First-principles data

crystal; symmetry; case; functional; remark; result
VMnGa; I4mm; neutral V-on-Ga antisite, 27-atom cell, from the pure elements; PBEsol; -; formation energy -0.14 eV
orthorhombic CrPd5Au6; #71; (001) face, slab thickness = 11.9 Å; r2SCAN; not the ground state; "average nearest-neighbor distance ⟨dNN⟩ 2.791 Å; film thickness (nucleus to nucleus) 10.04 Å; shortest interatomic distance 2.749 Å"
tetragonal Ir2CoPt; #99; (110) face, slab thickness = 5.7 Å; r2SCAN; doubtful; workfunction 5.26 eV
tetragonal Ru4RhAl5; #123; iron at the ruthenium position (site 1 of 2), site fraction 1/16; PBEsol; -; "density of states within about 0.4 eV of the Fermi energy 0.644 states/eV per atom; spin polarization near the Fermi level -8.89 %; net magnetic moment of the simulation cell (spin only) 1.437 μB; largest atomic spin magnetic moment 1.376 μB"
tetragonal PH4I; #129; sheet, 3-layer stack; vdW-DF-C09; -; cleaving energy 0.93 J/m^2
ScFe4As2; P42/mnm; (001) surface, 9.3 Å film; HSE06; -; theoretical energy band gap 0.00 eV
tetragonal FePtCu2; #119; neutral antisite platinum on the copper sublattice (site 1 of 2), supercell size: 32 atoms, reference: pure elements; SevenNet-0 (machine-learned potential); -; formation energy -0.31 eV
Sr2Ir2InSi; P4mm; Ba substituting for Sr (9-fold site), 1 in 8; LDA; -; density of states within about 0.4 eV of the Fermi energy 0.465 states/eV per atom
tetragonal U2Rh2In; #127; -; PBEsol; -; "density of states within about 0.4 eV of the Fermi energy 2.233 states/eV per atom; spin polarization near the Fermi level 48.70 %; largest atomic spin magnetic moment 1.176 μB"
monoclinic La4InCl5; #12; -; r2SCAN; -; density of states within about 0.4 eV of the Fermi energy 0.520 states/eV per atom
monoclinic LaSbO4; #15; -; rSCAN; -; electron effective mass 0.46 m_0
Y2ScRh3; -; (010) film, approximately 14 Å thick, {110} in cubic notation, with cobalt replacing the outermost rhodium; PBEsol; -; "average nearest-neighbor distance ⟨dNN⟩ 2.719 Å; thickness between the outermost atoms 11.65 Å; distance from a substituent to the closest unsubstituted atom of the slab 2.490 Å"